crystal; space group; functional; elastic Debye temperature [K]
Ba5Bi2OSe; P4/mmm; PBEsol; 183.5